Simulation summary

monoclinic V2Zr2C3 (C2/m) | isotropic Eliashberg theory in r2SCAN | isotropic Eliashberg T_c: 0.4 K
hexagonal Zn2Ge3O8 (P63mc), (10-12) surface | r2SCAN+U (remark: may be polar) | surface formation energy: 1.32 J m⁻²
monoclinic InNi2Ge (P21/m) | r2SCAN meta-GGA | net spin moment: 0.00 μ_B/atom
cubic Rb3SbO3 (P213) | HSE06 hybrid DFT | calculated electronic band gap: 4.34 eV
orthorhombic Y2TeSe2 (Immm) | r2SCAN+rVV10 | calculated direct band gap: 2.11 eV
orthorhombic Au3Ba2Si (Imm2) | r2SCAN+rVV10 | net spin moment: 0.00 μ_B/atom
hexagonal KGe2V3O9 (P63/mmc) | r2SCAN+U (remark: without LO-TO splitting) | highest-frequency Γ mode without LO–TO splitting: 1019 cm⁻¹
hexagonal Al3CuY3Si2 (P-62m) | DFT (PBEsol) | electrical resistivity of a square nanowire 8 nm wide at 300 K: 48.4 μΩ cm